1. tBuCOOH adsorbed on amorphous SiO2 with 4.1 F per nm², coverage 0.69 per nm², intact: r2SCAN+rVV10 (remark: one small patch, and a learned potential made the glass; the surface is metastable, as it has a lower form) surface deformation energy 0.06 eV, E_def(adsorbate) 0.02 eV, interaction energy of the deformed adsorbate and surface -0.76 eV, E_ads,nl (nonlocal dispersion part of the adsorption energy) -0.41 eV